Calculated properties

| formula | case | method | remark | result |
|---|---|---|---|---|
| Zn-on-Si substitutional defect near the amorphous SiO2/amorphous InGaZnO4 heterointerface | 0.8 Å from interface 2 in a-SiO2, coordinated by 4 O | r²SCAN | one site in one model; shallow levels aren't counted; includes a wider rearrangement of the stack | stable charge with the Fermi level at the VBM of amorphous InGaZnO4 0.00 e; stable charge with the Fermi level at the CBM of amorphous InGaZnO4 -2 e |
| N-on-O substitutional defect near the amorphous Al2O3/amorphous InGaZnO4 heterointerface | at a depth of 2.5 Å in amorphous InGaZnO4 from interface 1 | HISS | one site in one model; shallow levels aren't counted; includes a wider rearrangement of the stack; a more oxidized form may be more stable | stable charge with the Fermi level at the VBM of amorphous InGaZnO4 5 e |
| C on O's site near the interface of amorphous HfO2 on amorphous InGaZnO4 | 3.7 Å into the amorphous InGaZnO4 from interface 2 | TASK | one site in one model; shallow levels aren't counted; includes a wider rearrangement of the stack | stable charge with the Fermi level at the VBM of amorphous InGaZnO4 6 e; stable charge with the Fermi level at the CBM of amorphous InGaZnO4 4 e |